Simulation summary

compound	method	remark	ΔE_diss(0 K) [eV]
the gas-phase dissociation ZrCpMe2⁻ → ZrMe2⁻ + Cp	ωB97M-V//ωB97X-D3(BJ)	not checked against measurements; a ground state's spin is unsure	4.20